Na2MnGeO4 (Pc) was studied in r2SCAN+U, where its volume equals 13.9 Å³ per atom.